First-principles data

We ran r2SCAN+rVV10 on HfZrSeS$_5$ (space group Pm, no. 6) and found that its O$_2$ uptake by weight in the first reaction step is 1.6 %.
When AgCuGa$_2$Te$_2$Se$_2$ (space group C2, no. 5) is calculated with r2SCAN+rVV10, the O$_2$ uptake by weight in the first reaction step is 3.3 %.
We ran r2SCAN+rVV10 on Cu$_2$ZnGeTeS$_3$ (space group Cm, no. 8) and found that its O$_2$ uptake by weight in the first reaction step is 1.3 %.
We ran DFT (r2SCAN) on ScAsTe (space group P4/nmm, no. 129) and found that its O$_2$ uptake by weight in the first reaction step is 3.2 %.
When Au$_3$AsSe$_4$ (space group Pmn2$_1$, no. 31) is calculated with DFT (r2SCAN), the O$_2$ uptake by weight in the first reaction step is 0.8 %.
We ran r2SCAN+rVV10 on LiSbS (space group P4/nmm, no. 129) and found that its O$_2$ uptake by weight in the first reaction step is 6.6 %.